Calculated properties

When a Zn atom (neighbours O at 2.04, 2.12, 2.24 and 2.25 Å; H at 1.64 Å; nearest metal Ga at 2.92 Å; 1.64 Å from the defect) at interstitial H (charge -1; as H on metal; nearest metals Zn at 1.6 Å, Ga at 2.0 Å, Zn at 3.0 Å, Zn at 3.1 Å and In at 3.2 Å) in low-density non-crystalline InGaZnO4 (mass density 5.53 g/cm³) is calculated with LAK ΔSCF on r2SCAN geometries (remark: not checked against measurements; a learned potential made the glass; usually not the lowest form at this charge; without the cell's charged background, about 0.2 eV higher per unit of positive charge), the XPS chemical shift ΔE_b of the Zn 2p level relative to its mean in the defect-free film is 0.13 eV.